Calculated properties

| Crystal | Symmetry | System | Method | Density of states within about 0.4 eV of the Fermi level [states/eV per atom] | Mean in-plane stress, positive in tension [GPa] |
|---|---|---|---|---|---|
| hexagonal Ag₉InSn₂ | P-6m2 | +3% biaxial strain in the (0001) plane | r²SCAN | 0.302 | 3.122 |